Calculated properties

DFT (r2SCAN) run on intermetallic La3RuSn [Pnma] finished: shear modulus = 18 GPa, Young's modulus = 49 GPa
r2SCAN+U run on calcium iron oxide (CaFeO2) [P21/m] finished: net moment = 0.00 μB/atom
DFT (r2SCAN) run on gadolinium tantalum oxide (GdTaO4) [P21/c] finished: shear modulus = 43 GPa, Young's modulus = 117 GPa
DFT (r2SCAN) run on LiCr3N4 [P63/mmc] finished: net moment = 0.00 μB/atom
r2SCAN+rVV10 run on Pd2Cu12Bi3 [C2], no spin finished: volume = 15.5 Å³/atom
r2SCAN+U run on CaFeRuO4 [P21/c] (remark: the magnetic order is undecided) finished: largest atomic moment = 3.93 μB, lead of parallel spins over the best other order = -18 meV per magnetic atom
DFT (r2SCAN) run on Ag3ScGeO5 [C2/m] finished: density = 6.59 g/cm³, energy above competing phases = 40 meV/atom, cohesive energy = 4.63 eV/atom
DFT (r2SCAN) run on WSi [P-6m2] finished: net moment = 0.00 μB/atom
r2SCAN+rVV10 run on lanthanum molybdenum sulfide (La3MoS6) [P21/c] finished: net moment = 0.00 μB/atom
r2SCAN+rVV10 run on InSiS [P2/m] finished: net moment = 0.00 μB/atom
DFT (r2SCAN) run on bismuth beryllium ruthenium oxide (BiBeRuO5) [P-1] (remark: not an altermagnet, but too close in energy to one to be ranked) finished: spin polarisation of a current along its best direction = 0.00 %, largest altermagnetic splitting = 0.00 eV, mean altermagnetic splitting = 0.000 eV
hybrid DFT (HSE06) run on bismuth nickel oxide (Bi12NiO20) [I23] (remark: the magnetic order is undecided) finished: net moment = 0.12 μB/atom
r2SCAN+U run on Pb2Mo2O(P2O7)2 [P-1] finished: energy of formation = -2.13 eV/atom
DFT (r2SCAN) run on intermetallic V3W5Cu2 [P4/nmm] (remark: the magnetic order is undecided) finished: net moment = 0.00 μB/atom
DFT (r2SCAN) run on α-PbO2-type TiO2, (021) facet finished: surface energy = 1.12 J/m2; vs measured: TiO2 (rutile, P42/mnm): mean surface energy 2.2 J/m² (calorimetry)
r2SCAN+rVV10 run on lead indium gallium telluride (Pb2InGaTe5) [Pna21] finished: energy of formation = -0.41 eV/atom